First-principles data

At the DFT (r2SCAN) level, an N vacancy with added O near the interface of Si3N4 on the polar faces of GaN (1.5 Å into the amorphous Si3N4 from interface 1, the Ga face, (0001), of GaN against Si3N4) (remark: one site in one model; shallow levels aren't counted; the defect moves or rebonds away from this site) shows a lowest-energy charge state with the Fermi level at the GaN valence band edge of 1 e and a stable charge state for the Fermi level at the GaN conduction band minimum of -1 e.